1. Sc3Hf3MnSe2 [P-62m]: HSEsol calculated band-gap energy 0.00 eV
2. hexagonal Mg3RuPd2In3 [P-62m]: r²SCAN formation energy from the elements -0.38 eV/atom
3. monoclinic Ti3Cu2Al4 (001) surface [C2/m], 6.8 Å film: PBEsol D(E) averaged from about 0.2 eV below to about 0.2 eV above E_F 0.803 states/eV per atom
4. Tl2ReBr6 [C2/m]: r²SCAN+rVV10 (remark: not the ground state) formation energy from the elements -0.90 eV/atom
5. ZrTiAg [I4mm], (110) surface, 8.7 Å film: r²SCAN+SOC surface energy per unit area 1.90 J m⁻²
6. ScAuAg [P4/nmm], (100) surface, 5.3 Å film: optB88-vdW D(E) averaged from about 0.2 eV below to about 0.2 eV above E_F 0.865 states/eV per atom
7. Pt2Al3 [P-3m1], As substituting for Pt, 1 in 18: vdW-DF3-opt1 D(E) averaged from about 0.4 eV below to about 0.4 eV above E_F 0.235 states/eV per atom
8. MgCdZn2S4 [I-42m], Cl substituting for S, 1 in 20: PBEsol substitutional energy 1.15 eV
9. rhombohedral LaScSe2 (11-20) surface [R-3m], 15.9 Å film: HSE06 D(E) averaged from about 0.2 eV below to about 0.2 eV above E_F 0.523 states/eV per atom
10. rhombohedral TaNiSi [R-3m]: rev-vdW-DF2 D(E) averaged from about 0.4 eV below to about 0.4 eV above E_F 0.544 states/eV per atom
11. tetragonal Nb2MoZn [P4/mmm]: vdW-DF3-opt1 D(E) averaged from about 0.4 eV below to about 0.4 eV above E_F 0.602 states/eV per atom
12. NpAsS [P4/nmm], (100) surface, 5.7 Å film: PBEsol+SOC work function Φ 3.95 eV
13. tetragonal Ru3GeSi2 (110) surface [P4/mmm], 8.3 Å film: LDA D(E) averaged from about 0.2 eV below to about 0.2 eV above E_F 0.539 states/eV per atom
14. rhombohedral BaPdAg2Ga4 [R-3m], Ni(Pd), 1 in 4: MACE-MPA-0 (machine-learned potential) substitutional energy 0.76 eV
15. monoclinic CuSnSbSe3 (010) surface [P21/m], 10.0 Å film: HISS (remark: doubtful: it includes the strain energy of another functional's geometry) surface energy per unit area 0.22 J m⁻²
16. rhombohedral BaCu4As2 [R-3m], Va(Ba) (q = 0), 28-atom cell, from the pure elements: LDA (remark: doubtful: it includes the strain energy of another functional's geometry) ΔE_f 3.46 eV
17. MnFe2Pd2Ni7 [P-4m2], Au substituting for Pd, 1 in 8: PET-OMat-S (machine-learned potential) substitutional energy 0.29 eV
18. ZnO [I4cm], (110) surface, 4.5 Å film: HSE06 conduction band minimum below the vacuum level 3.78 eV [experiment: ZnO (phase not stated): electron affinity 4.1 eV (from conduction band level)]
19. Tl4ZrTe4 [C2/m], (110) surface, 16.2 Å film: LDA ionization energy 4.66 eV
20. hexagonal cadmium(II) oxide (0001) surface [P63/mmc], 9.5 Å film: HSE06 ionization energy 5.95 eV
21. Ta6NbVC4 [P3m1], Cr substituting for V, 1 in 4: PBEsol cell length a 3.077 Å, c 19.41 Å, average bond length at the dopant site (3 nearest neighbors) 2.029 Å, relative change in volume per atom -0.217 %
22. tetragonal Ti4N3 (100) surface [I4/mmm], 8.4 Å film: PBEsol D(E) averaged from about 0.2 eV below to about 0.2 eV above E_F 0.634 states/eV per atom
23. rhombohedral Rb5AgSb2 [R-3m], Va(Sb) (q = 0), 32-atom cell, from the pure elements: MACE-MPA-0 (machine-learned potential) ΔE_f 2.44 eV
24. trigonal Sc3SnCN [P-3m1], S(N), 1 in 6: HSE06 D(E) averaged from about 0.4 eV below to about 0.4 eV above E_F 0.292 states/eV per atom
25. monoclinic Pd5In6 [C2/m], Va(Pd) (q = 0) (site 2 of 3), 33-atom cell: r²SCAN D(E) averaged from about 0.4 eV below to about 0.4 eV above E_F 0.327 states/eV per atom
26. half-Heusler TiNiGe [F-43m], (110) surface, 9.9 Å film: r²SCAN conduction band minimum below the vacuum level 4.15 eV
27. orthorhombic Cs2Te3 (100) surface [Immm], 8.8 Å film: TASK ionization energy 3.22 eV
28. rhombohedral Na2ScAgF6 [R3], Cl(F) (4-fold site), 1 in 24: HSE06 cell length a 5.836 Å, c 15.50 Å, average bond length at the dopant site (4 nearest neighbors) 2.562 Å, relative change in volume per atom 3.021 %
29. hexagonal ordered InSe0.75S0.25 [P63mc], As(Se) (site 3 of 3), 1 in 18: HSE06+D3(BJ) calculated maximum gap around the Fermi energy 0.677 eV, calculated HOMO-LUMO gap 0.123 eV, largest atomic spin magnetic moment 0.215 μB
30. triclinic In2Ga3Al3Sb8 [P1], O(i) (q = 0), 32-atom cell, from the pure elements: SCAN+rVV10 (remark: doubtful: it includes the strain energy of another functional's geometry) ΔE_f -2.50 eV
31. tetragonal Mg3Sc4Cu [P4/mmm], Cd(Mg) (13-fold site), 1 in 12: HSE06 D(E) averaged from about 0.4 eV below to about 0.4 eV above E_F 0.599 states/eV per atom
32. tetragonal SrRu2GeP [I4mm]: optPBE-vdW D(E) averaged from about 0.4 eV below to about 0.4 eV above E_F 0.455 states/eV per atom